Calculated properties

Q: What does LDA give for tetragonal Ga5Al2Sb7 (gallium aluminum antimonide) (I-4m2)?
A: The calculated bandgap is 0.22 eV.

Task: estimate the HSE result for tetragonal LaCdIn5 intermetallic (P4/mmm).
Answer: volume per atom 27.3 Å^3/atom

Task: estimate the PET-OMAD-S (machine-learned potential) result for tetragonal ordered BaMg0.75Cd0.25 (P4/mmm) (remark: without LO-TO splitting).
Answer: top zone-centre optical mode 154 1/cm

Q: What does GW (G₀W₀@PBEsol) give for monoclinic C2H5N3S3 (Cc)?
A: The calculated bandgap is 3.29 eV.

Task: estimate the HSE result for hexagonal Y2Ru6Al3B (yttrium ruthenium aluminum boride) (P-6m2) (remark: doubtful: it relaxed to a cell whose proportions differ from the given one's by over 8%).
Answer: formation enthalpy -0.42 eV atom⁻¹

Task: estimate the HSE result for rhombohedral Ca2Pd3Ga intermetallic (R-3m) (remark: without LO-TO splitting).
Answer: top zone-centre optical mode 230 1/cm

Task: estimate the SOGGA result for tetragonal CaAgAs2 (calcium silver arsenide) (P4/nmm).
Answer: formation enthalpy -0.48 eV atom⁻¹

Task: estimate the PBEsol+D3(BJ) result for tetragonal NaLiSO4 (I-4).
Answer: formation enthalpy -1.99 eV atom⁻¹

Task: estimate the LDA result for tetragonal UAsTe (P4/nmm) (under biaxial strain of +3% in the (001) plane).
Answer: N(E) within ~0.2 eV of EF 2.961 states/eV per atom, spin polarization P close to the Fermi level 87.12 % and maximum local spin moment 1.957 μ_B
Measurements on unstrained UAsTe (UGeTe type, I4/mmm) find an ordered moment of 1.6 μB (for U).

Q: What does r²SCAN give for trigonal CoNiV2As4 (cobalt nickel vanadium arsenide) (P-3m1) (using the CoNiV2P4 cell parameters)?
A: The N(E) within ~0.2 eV of EF is 0.490 states/eV per atom.

Task: estimate the r²SCAN result for Co5CuAl4 (P4/mmm) (at 10 GPa).
Answer: dilatation ΔV/V -5.105 %

Task: estimate the BEEF-vdW result for cubic TaW2Cu intermetallic (Fm-3m).
Answer: N(E) within ~0.2 eV of EF 0.951 states/eV per atom